According to PET-OMat-S (machine-learned potential), 3C-carborundum has a total-energy difference E − E_P63mc of -3.92 meV per atom.